Calculated properties

Formula; Space group; Case; Functional; Remark; Result
vanadium aluminium carbide MAX phase; -; -; r2SCAN meta-GGA; not checked against measurements; "share of the projected density of states at the Fermi level (Al p orbitals) 4 %; share of the projected density of states at the Fermi level (Al d orbitals) 1 %; share of the projected density of states at the Fermi level (V s orbitals) 1 %; share of the projected density of states at the Fermi level (V p orbitals) 1 %; share of the projected density of states at the Fermi level (V d orbitals) 92 %; share of the projected density of states at the Fermi level (C p orbitals) 2 %"
ε-Cu3Sn; No. 59; with lattice parameters ordered a < b; r2SCAN meta-GGA; not checked against measurements; "share of the projected density of states at the Fermi level (Cu s orbitals) 13 %; share of the projected density of states at the Fermi level (Cu p orbitals) 12 %; share of the projected density of states at the Fermi level (Cu d orbitals) 29 %; share of the projected density of states at the Fermi level (Sn s orbitals) 6 %; share of the projected density of states at the Fermi level (Sn p orbitals) 40 %"
L21 AlCu2Hf; -; -; r2SCAN meta-GGA; not checked against measurements; "share of the projected density of states at the Fermi level (Cu p orbitals) 6 %; share of the projected density of states at the Fermi level (Cu d orbitals) 16 %"
NiAs-type nickel bismuthide; No. 194; -; r2SCAN meta-GGA; not checked against measurements; "share of the projected density of states at the Fermi level (Ni s orbitals) 3 %; share of the projected density of states at the Fermi level (Ni p orbitals) 2 %; share of the projected density of states at the Fermi level (Ni d orbitals) 59 %; share of the projected density of states at the Fermi level (Bi s orbitals) 5 %; share of the projected density of states at the Fermi level (Bi p orbitals) 31 %"
LaPd; No. 63; -; r2SCAN meta-GGA; not checked against measurements; "share of the projected density of states at the Fermi level (La s orbitals) 11 %; share of the projected density of states at the Fermi level (La p orbitals) 2 %; share of the projected density of states at the Fermi level (La d orbitals) 64 %; share of the projected density of states at the Fermi level (La f orbitals) 6 %; share of the projected density of states at the Fermi level (Pd s orbitals) 5 %; share of the projected density of states at the Fermi level (Pd p orbitals) 4 %"
TiCr2; Fd-3m; -; r2SCAN meta-GGA; not checked against measurements; "share of the projected density of states at the Fermi level (Ti p orbitals) 1 %; share of the projected density of states at the Fermi level (Ti d orbitals) 22 %; share of the projected density of states at the Fermi level (Cr s orbitals) 6 %; share of the projected density of states at the Fermi level (Cr p orbitals) 5 %; share of the projected density of states at the Fermi level (Cr d orbitals) 66 %"
Heusler AlHfNi2; -; -; r2SCAN meta-GGA; not checked against measurements; "share of the projected density of states at the Fermi level (Hf s orbitals) 1 %; share of the projected density of states at the Fermi level (Hf d orbitals) 27 %; share of the projected density of states at the Fermi level (Al s orbitals) 1 %; share of the projected density of states at the Fermi level (Al p orbitals) 14 %; share of the projected density of states at the Fermi level (Ni s orbitals) 4 %; share of the projected density of states at the Fermi level (Ni p orbitals) 2 %"
D022 tantalum trialuminide; No. 139; Strukturbericht D0_22; r2SCAN meta-GGA; not checked against measurements; "share of the projected density of states at the Fermi level (Ta s orbitals) 1 %; share of the projected density of states at the Fermi level (Ta d orbitals) 81 %; share of the projected density of states at the Fermi level (Al p orbitals) 13 %; share of the projected density of states at the Fermi level (Al d orbitals) 4 %"
hexagonal tantalum diboride; -; -; r2SCAN meta-GGA; not checked against measurements; "share of the projected density of states at the Fermi level (Ta p orbitals) 1 %; share of the projected density of states at the Fermi level (Ta d orbitals) 69 %; share of the projected density of states at the Fermi level (B s orbitals) 2 %; share of the projected density of states at the Fermi level (B p orbitals) 28 %"
Al3Ru2; No. 139; -; r2SCAN meta-GGA; not checked against measurements; "share of the projected density of states at the Fermi level (Al s orbitals) 4 %; share of the projected density of states at the Fermi level (Al p orbitals) 36 %; share of the projected density of states at the Fermi level (Al d orbitals) 1 %; share of the projected density of states at the Fermi level (Ru s orbitals) 2 %; share of the projected density of states at the Fermi level (Ru p orbitals) 4 %; share of the projected density of states at the Fermi level (Ru d orbitals) 52 %"
β-PdZn; No. 123; -; r2SCAN meta-GGA; not checked against measurements; "share of the projected density of states at the Fermi level (Pd s orbitals) 20 %; share of the projected density of states at the Fermi level (Pd p orbitals) 15 %; share of the projected density of states at the Fermi level (Pd d orbitals) 31 %; share of the projected density of states at the Fermi level (Zn s orbitals) 14 %; share of the projected density of states at the Fermi level (Zn p orbitals) 18 %; share of the projected density of states at the Fermi level (Zn d orbitals) 2 %"
LiAg2Al; Fm-3m; -; r2SCAN meta-GGA; not checked against measurements; "share of the projected density of states at the Fermi level (Li s orbitals) 4 %; share of the projected density of states at the Fermi level (Li p orbitals) 3 %; share of the projected density of states at the Fermi level (Ag s orbitals) 8 %; share of the projected density of states at the Fermi level (Ag p orbitals) 9 %; share of the projected density of states at the Fermi level (Ag d orbitals) 12 %; share of the projected density of states at the Fermi level (Al s orbitals) 7 %"
titanium(III) nitride; -; -; r2SCAN meta-GGA; not checked against measurements; "share of the projected density of states at the Fermi level (Ti d orbitals) 86 %; share of the projected density of states at the Fermi level (N s orbitals) 1 %; share of the projected density of states at the Fermi level (N p orbitals) 13 %"
BPd2; No. 58; -; r2SCAN meta-GGA; not checked against measurements; "share of the projected density of states at the Fermi level (Pd s orbitals) 9 %; share of the projected density of states at the Fermi level (Pd p orbitals) 5 %; share of the projected density of states at the Fermi level (Pd d orbitals) 51 %; share of the projected density of states at the Fermi level (B s orbitals) 8 %; share of the projected density of states at the Fermi level (B p orbitals) 27 %"
AgCa; No. 63; -; r2SCAN meta-GGA; not checked against measurements; "share of the projected density of states at the Fermi level (Ca s orbitals) 30 %; share of the projected density of states at the Fermi level (Ca p orbitals) 14 %; share of the projected density of states at the Fermi level (Ca d orbitals) 21 %; share of the projected density of states at the Fermi level (Ag s orbitals) 14 %; share of the projected density of states at the Fermi level (Ag p orbitals) 20 %; share of the projected density of states at the Fermi level (Ag d orbitals) 3 %"
delta′-Al3Li; -; -; r2SCAN meta-GGA; not checked against measurements; "share of the projected density of states at the Fermi level (Li s orbitals) 2 %; share of the projected density of states at the Fermi level (Li p orbitals) 2 %; share of the projected density of states at the Fermi level (Al s orbitals) 23 %; share of the projected density of states at the Fermi level (Al p orbitals) 70 %; share of the projected density of states at the Fermi level (Al d orbitals) 3 %"